Simulation summary

With HSE06+D3(BJ), we obtain for monoclinic C6H3F3 (space group C2/c, #15) (at p = 1.5 GPa) (remark: without LO-TO splitting) a highest phonon wavenumber at q = 0 (without LO–TO splitting) of 3281 cm-1. With PET-OMat-S (machine-learned potential), we obtain for La2Pt4GaAl3 (space group P-4m2) (remark: without LO-TO splitting) a highest phonon wavenumber at q = 0 (without LO–TO splitting) of 337 cm-1. With PET-OMat-S (machine-learned potential), we obtain for tetragonal VZr2Si2 (space group P4/mbm, #127) (remark: without LO-TO splitting) a highest phonon wavenumber at q = 0 (without LO–TO splitting) of 436 cm-1. With PET-OMat-S (machine-learned potential), we obtain for TaB2 (space group R-3m) (remark: without LO-TO splitting) a highest phonon wavenumber at q = 0 (without LO–TO splitting) of 873 cm-1.